Simulation summary

* reaction Ru(C6H6)(chd)* → Ru(chd)* + C6H6* on Ru(0001) precovered with 7.5 O per nm², 1.59 nm² cell, chd: 1,3-cyclohexadiene: harmonic transition-state theory on r2SCAN+rVV10//rev-vdW-DF2 (remark: the same calculation in rev-vdW-DF2 missed its lab check on clean surfaces' barriers; DFT didn't follow the whole path; the saddle is mainly another motion than the bond's breaking; may be too fast, as any rise to the separated fragments isn't counted) log10 of the forward rate coefficient in s⁻¹ at 200 °C -0.3, log10 of the forward rate coefficient in s⁻¹ at 300 °C 1.9, log10 of the forward rate coefficient in s⁻¹ at 400 °C 3.5
* SiH3SiH2(ads) → SiH3(ads) + SiH2(ads) on Mo(111): harmonic transition-state theory on RPBE//rev-vdW-DF2 log10 of the forward rate coefficient in s⁻¹ at 200 °C 10.6, log10 of the forward rate coefficient in s⁻¹ at 300 °C 10.9, log10 of the forward rate coefficient in s⁻¹ at 400 °C 11.1, log10 of the reverse rate constant in s⁻¹ at 300 °C, per site at unit coverages -4.1